Calculated properties

| crystal | symmetry | system | lab value | theory | remark | result |
|---|---|---|---|---|---|---|
| ordered InSb0.75As0.25 | P-43m | neutral Sb vacancy, 32 atoms per supercell, pure elements as reference | - | PBE | doubtful: it includes the strain energy of another functional's geometry | defect formation energy 1.6 eV |
| hexagonal zirconium ruthenium phosphide (10-10) surface | - | 16.7-Å-thick slab | - | PBEsol | - | D(E) averaged from about 0.2 eV below to about 0.2 eV above E_F 0.666 states/eV per atom |
| Hf2BO | R-3m | - | - | PBEsol | - | a-axis length 3.308 angstrom; lattice parameter c 15.96 angstrom; mass per unit volume 12.65 g/cc; avg. NN distance r_NN 2.314 angstrom; average distance between B and its 6 nearest neighbours 2.302 angstrom |
| Si2CGe (11-20) surface | P3m1 | 3.5-Å-thick slab | - | LDA | - | D(E) averaged from about 0.2 eV below to about 0.2 eV above E_F 0.106 states/eV per atom |
| ordered AlSe0.5S0.5 | R3m | ultrathin sheet, 3-layer slab | - | PBEsol | doubtful | ionization potential 5.6 eV |
| ordered InAs0.5Sb0.5 | Pmn21 | - | - | MACE-MPA-0 (machine-learned potential) | - | mean atomic volume 33 A^3/atom |
| Hf4Zr6AlVN12 | C2 | - | - | PBEsol | doubtful | maximum atom-resolved spin moment 1.027 μ_B |
| Ta3CN2 | Amm2 | - | - | PET-OMAD-S (machine-learned potential) | - | formation energy per atom -1.0 eV/atom |
| SnGeSi14 | P-42m | neutral Li interstitial, 32-atom cell, from the pure elements | - | LDA | doubtful: it includes the strain energy of another functional's geometry | defect formation energy -0.1 eV |
| InGa3N4 | P3m1 | Mn substituting for Ga (site 2 of 3), 16.7% Mn | - | PBE | - | net μ_spin per cell 3.931 μ_B; maximum atom-resolved spin moment 3.385 μ_B |
| PdPtAsI | R3m | ultrathin sheet, 2-layer slab | - | PBE+D3(BJ) | - | cleavage energy 0.8 J m-2 |
| orthorhombic barium diiodide (001) surface | Pnma | 21.7-Å-thick slab | - | rSCAN | doubtful: it includes the strain energy of another functional's geometry | surface energy per unit area 0.2 J m-2 |
| zinc metasilicate (100) surface | C2/m | 5.9-Å-thick slab | - | LDA | - | EA 4.4 eV |
| MoP | P-6m2 | - | - | PBE | - | D(E) averaged from about 0.2 eV below to about 0.2 eV above E_F 0.414 states/eV per atom; Fermi-surface average of v_F 5.907 10⁵ m/s |
| In3Al3AsSb5 | Pmm2 | Ge replacing In (site 3 of 3), 1 out of 6 | - | r²SCAN+D3(BJ)-ATM | - | computed gap between the highest occupied and lowest unoccupied levels 0.000 eV |
| ordered In0.5Ga0.5N | P3m1 | neutral In vacancy (site 1 of 3), 36 atoms per supercell, pure elements as reference | - | MACE-MPA-0 (machine-learned potential) | - | defect formation energy 5.3 eV |
| BiSbTe2Se | R3m | - | - | PET-OMat-S+D3(BJ) (machine-learned potential) | - | mean atomic volume 31 A^3/atom |
| CrNbC2 | - | slab model of the (11-20) surface, slab thickness of about 7 Å, indexed in the ordered cell, Cr atoms nearest the surface replaced with Al | - | r2SCAN | doubtful | D(E) averaged from about 0.2 eV below to about 0.2 eV above E_F 0.376 states/eV per atom |
| ordered Al1.5Ga0.5O3 | Cm | Zn replacing Al (site 1 of 3), 1 out of 9 | - | r2SCAN | doubtful: it includes the strain energy of another functional's geometry | energy of substitution 6.4 eV |
| NiPt3Si4 | Pm | - | - | PET-OMat-S (machine-learned potential) | - | Hill-averaged shear modulus G_H 63.95 GPa; Young's modulus E in the Hill approximation 170.5 GPa; Poisson's ratio from the Hill-averaged bulk and shear moduli 0.333 |
| 4H-metallic silver | P63/mmc | substitutional Pt (site 2 of 2), 1 out of 36 | - | PBE | - | D(E) averaged from about 0.4 eV below to about 0.4 eV above E_F 0.298 states/eV per atom |
| ZrSiN2F2 | - | (010) film, about 7 Å thick (on the ordered crystal's own axes), with Br for the outermost F | - | PW91 | - | ionization potential 5.8 eV |
| rutile-type iridium(IV) oxide (100) surface | - | 9.0-Å-thick slab | - | PBEsol | - | surface energy per unit area 2.3 J m-2 |
| ordered Ta0.5Nb0.5P | P-6m2 | - | - | PBEsol | - | a-axis length 3.287 angstrom; lattice parameter c 6.639 angstrom; mass per unit volume 8.976 g/cc; avg. NN distance r_NN 2.521 angstrom; shortest interatomic distance 2.520 angstrom |
| InGa4AlN6 | Cm | - | - | PBE | - | computed band gap E_g 1.5 eV |
| TiNbSi4 (110) surface | F222 | 4.1-Å-thick slab | - | PBEsol | - | surface energy per unit area 2.2 J m-2 |
| In4Al2As3Sb3 | P3m1 | Si substituting for Sb (site 3 of 3), 1 in 9 | - | PBE+D3 | doubtful: it includes the strain energy of another functional's geometry | energy of substitution 1.1 eV |
| Hf2TiSnS8 | Cm | ultrathin sheet, 1 ML | - | r2SCAN | - | ionization potential 6.7 eV |
| ZrSnS2Se2 | P2/m | ultrathin sheet, 2-layer slab | - | optB86b-vdW | - | E_vac − E_F 6.3 eV |
| BiSbTe3 | C2/m | - | - | PBE+D3(BJ) | - | a-axis length 7.499 angstrom; unit cell dimension b 4.329 angstrom; lattice parameter c 20.19 angstrom |
| GeSiO4 | Cmmm | (010) surface, 6.1 Å film | - | LDA | - | ionization potential 8.1 eV |
| β-Si3N4 | P63/m | (0001) surface, 4.4 Å film | Si3N4 (phase not stated): mean surface energy = 1.8 J/m² (clean powder surface) | MACE-MPA-0 (machine-learned potential) | - | surface energy per unit area 2.6 J m-2 |